We ran revTPSS on Ba (Im-3m) (at 6 GPa) (remark: doubtful) and found that its average Fermi velocity is 4.512 10⁵ m/s.

We ran DFT-PBEsol on B2 MgY (Pm-3m) and found that its electrical resistivity at 300 K is 47 μΩ·cm.